DFT results

Q: What does r2SCAN+rVV10 give for NdCsTe₂ [R-3m, no. 166]?
A: The B0 is 29 GPa.

Task: estimate the r2SCAN+rVV10 result for NbNa₂KBr₈ [P-1, no. 2].
Answer: energy separation between the two highest valence bands 0.04 eV